Calculated properties

[r2SCAN+rVV10] PbTlLiCl4 (space group P21/m, No. 11): mean Li Bader volume = 3.3 Å^3, mean Tl Bader volume = 31.6 Å^3, mean Pb Bader volume = 23.4 Å^3, mean Cl Bader volume = 31.3 Å^3
[r2SCAN+rVV10] BaAuVTe3 (space group P21/m): calculated bandgap = 0.0 eV
[r2SCAN] Ga5CoTm (space group P4/mmm, No. 123): wavelength of the reflectance dip = 620 nm, reflectivity at the dip = 51 %
[r2SCAN] Pt4Sc3Ca (space group P4/mmm, No. 123): Drude plasma energy ħΩ_p = 6.47 eV, square root of the mean-square Fermi velocity = 7.77 ×10⁵ m/s, electrical resistivity times electron MFP = 9.38 ×10⁻¹⁶ Ω m², plasma frequency along the direction where it is lowest = 6.46 eV, plasma frequency along the direction where it is highest = 6.51 eV, resistivity × MFP along the best axis = 9.13 ×10⁻¹⁶ Ω m²
[r2SCAN] Al6CoGe2 (space group P-62m, No. 189): incompressibility = 95 GPa
[r2SCAN+rVV10] PtTe (space group R-3m, No. 166): wavelength of the reflectance dip = 700 nm, reflectivity at the dip = 56 %
[r2SCAN+U shifted to the HSE06 gap] SrIn2CrF8 (space group P-1): absorption threshold for vertical transitions at α = 1 μm⁻¹ = 3.76 eV, calculated absorption threshold measured from the band-gap energy = 0.62 eV, absorption threshold for vertical transitions at α = 10 μm⁻¹ = 4.57 eV, α at 589 nm (direct transitions only) = 0.00 per μm, ideal PCE at 0.5 μm absorber thickness (direct transitions only) = 1.1 %
[r2SCAN+rVV10] ThLiBr5 (space group C2/c, No. 15): E_f = -1.8 eV per atom
[r2SCAN+rVV10] CH5ClN6 (space group P21/c): minimum H–N interatomic distance = 1.03 Å, first-neighbor distance r(N–N) = 1.28 Å, minimum C–N interatomic distance = 1.32 Å, minimum H–Cl interatomic distance = 2.01 Å
[r2SCAN+rVV10] C24H20BRb (space group I-42m, No. 121): occupation n_4p per Rb atom = 6.0, centre of gravity of the occupied Rb 4p states with respect to the top of the valence band = -9.46 eV, occupation n_2p per B atom = 2.3, centre of gravity of the occupied B 2p states with respect to the top of the valence band = -3.27 eV, occupation n_2p per C atom = 3.2, centre of gravity of the occupied C 2p states with respect to the top of the valence band = -4.47 eV
[r2SCAN+rVV10] C12H18N4O2 (space group C2/c, No. 15): mh* along c = 3.1 m₀
[HSE06] Co2O3 (space group Pbca, No. 61): calculated bandgap = 3.6 eV; vs observed: Co2O3 (phase not stated): band gap 1.8 eV (approximate value)
[r2SCAN] LaGa4 (space group Imma): EFG tensor eigenvalue Vzz for La = 0.43 ×10²¹ V/m², η of the EFG at La = 0.49, absolute value of eQV_zz/h at the lanthanum nucleus = 2.13 MHz, maximum lanthanum nuclear quadrupole resonance (NQR) frequency = 0.446 MHz
[HSE06] PdCo2CsBr8 (space group R-3, No. 148): largest absolute integrated magnetization in any Co atomic sphere = 2.57 μB, largest absolute integrated magnetization in any Pd atomic sphere = 0.48 μB
[r2SCAN] EuPd (space group Cmcm): D(EF) = 0.87 per eV per atom
[r2SCAN] TaTiB4 (space group I-4m2, No. 119): interband imaginary permittivity ε″ at 0.5 eV = 84, interband imaginary permittivity ε″ at 0.75 eV = 54, interband imaginary permittivity ε″ at 1 eV = 41, interband imaginary permittivity ε″ at 1.25 eV = 29, interband imaginary permittivity ε″ at 1.5 eV = 20, interband imaginary permittivity ε″ at 2 eV = 11
[r2SCAN+rVV10] Y4Sb2AsTe (space group P2/m): interband imaginary permittivity ε″ at 3 eV = 10, interband imaginary permittivity ε″ at 5 eV = 10
[r2SCAN] Al2Mo2V5 (space group P-1, No. 2): mean V Bader volume = 12.4 Å^3, mean Mo Bader volume = 18.6 Å^3, mean Al Bader volume = 14.3 Å^3
[r2SCAN] CoBa4I2O12 (space group R-3m, No. 166): minimum I–O interatomic distance = 1.86 Å, minimum Co–O interatomic distance = 2.13 Å, minimum Ba–O interatomic distance = 2.77 Å
[r2SCAN+rVV10] PuLiBr4 (space group P2/m, No. 10): E_f = -1.8 eV per atom
[r2SCAN+rVV10] Ba2Sc2Bi2P (space group I4/mmm): 11 component of the elastic stiffness tensor in Voigt notation = 116 GPa, 12 component of the elastic stiffness tensor in Voigt notation = 23.7 GPa, 13 component of the elastic stiffness tensor in Voigt notation = 10.9 GPa, 33 component of the elastic stiffness tensor in Voigt notation = 82.4 GPa, 44 component of the elastic stiffness tensor in Voigt notation = 13.8 GPa, 66 component of the elastic stiffness tensor in Voigt notation = 35.9 GPa
[r2SCAN] Pd4Sr2Sb3As (space group P-4m2, No. 115): interband imaginary permittivity ε″ at 3 eV = 4.9, interband imaginary permittivity ε″ at 5 eV = 7.1
[HSE06] CrSrLiF6 (space group P312, No. 149): calculated minimum vertical gap between the valence and conduction bands = 6.01 eV
[r2SCAN + spin-orbit coupling] KF4 (space group P4/mbm, No. 127): energy separation of the spin-split valence bands = 0.00 meV, linear-in-k valence-band spin-splitting parameter = 0.00 eV Å, spin splitting of the conduction band = 0.00 meV, conduction-band spin-splitting constant α = 0.00 eV Å